Computed values

We ran HSE06 on FrAlSiO₄ [F4̄3m, #216] and found that its calculated smallest direct band-gap energy Eg,dir is 6.32 eV, its density ρ is 4.79 g/cm^3 and its E_hull (compound itself excluded from the hull) is 63 meV atom⁻¹.
We ran HSE06 on CdAlCl₄ [C2/m, #12] and found that its calculated smallest direct band-gap energy Eg,dir is 3.94 eV.
We ran HSE06 on TlPt₃O₄ [Fm3̄m, #225] and found that its calculated smallest direct band-gap energy Eg,dir is 2.39 eV.
When LiHgBS₃ [Cc, #9] is calculated with HSE06, the calculated smallest direct band-gap energy Eg,dir is 3.64 eV.
We ran HSE06 on LiICl₂ [R3̄m, #166] and found that its calculated smallest direct band-gap energy Eg,dir is 1.85 eV.
We ran r2SCAN+D4 on Hg₂SbF₆ [C2/m, #12] and found that its calculated smallest direct band-gap energy Eg,dir is 1.14 eV.
When AlWO₄ [C2/m, #12] is calculated with HSE06, the calculated smallest direct band-gap energy Eg,dir is 2.39 eV, the density ρ is 7.73 g/cm^3 and the E_hull (compound itself excluded from the hull) is -15 meV atom⁻¹. When AlWO4 (C2/m) is measured, the density is 7.69 g/cm³ (single crystal).
When NaAlV₂O₇ [P2₁/c, #14] is calculated with r2SCAN, the calculated smallest direct band-gap energy Eg,dir is 3.40 eV.